Calculated properties

Q: What does M05-2X give for trigonal RaSr<sub>2</sub>Se<sub>3</sub> (space group P-3m1) (ε<sub>biax</sub> = -1% in the (11-20) plane)?
A: The calculated smallest direct gap is 5.655 eV.

Task: estimate the GGA-PBEsol result for cubic Ca<sub>2</sub>AuBi (space group Fm-3m).
Answer: Hill shear modulus 26.01 GPa, E<sub>VRH</sub> 66.10 GPa, C<sub>11</sub> 93.18 GPa, C<sub>12</sub> 25.52 GPa, C<sub>44</sub> 21.79 GPa and Voigt-Reuss-Hill Poisson ratio ν<sub>VRH</sub> 0.271

Task: estimate the HSE result for orthorhombic Cu<sub>2</sub>CdGeS<sub>2</sub>Se<sub>2</sub> (space group Fmm2).
Answer: calculated electronic band gap 1.3 eV

Task: estimate the r²SCAN result for orthorhombic Nb<sub>4</sub>Ni (space group Fmmm).
Answer: average volume per atom 16 Å3/atom

Q: What does r²SCAN give for tetragonal Y<sub>4</sub>HfRu (space group P4/mmm)?
A: The ρλ along the c-axis is 21.10 10⁻¹⁶ Ω m².

Q: What does GGA-PBEsol give for trigonal Ga<sub>4</sub>In<sub>2</sub>As<sub>5</sub>Sb (space group P3m1) (remark: without LO-TO splitting)?
A: The highest phonon wavenumber at q = 0 (without LO–TO splitting) is 257 cm^-1.

Task: estimate the GGA-PBEsol result for orthorhombic Ti<sub>2</sub>Cr (space group Cmcm) (uniaxially strained by +1.2% along [010]) (remark: without LO-TO splitting).
Answer: highest phonon wavenumber at q = 0 (without LO–TO splitting) 267 cm^-1

Q: What does r²SCAN give for triclinic Mg<sub>6</sub>SO<sub>3</sub>Se<sub>2</sub> (space group P1)?
A: The static dielectric constant is 8.